DFT results

At the DFT (r2SCAN) level, orthorhombic Bi2InOsO7 (space group Amm2) shows a mass per unit volume of 9.34 g/cm³, an energy relative to competing phases of 55 meV/atom and a cohesive energy per atom of 4.52 eV atom⁻¹. According to DFT (r2SCAN), trigonal La5GdO8 (space group P3m1) has a mass per unit volume of 6.48 g/cm³, an energy relative to competing phases of 28 meV/atom and a cohesive energy per atom of 6.80 eV atom⁻¹.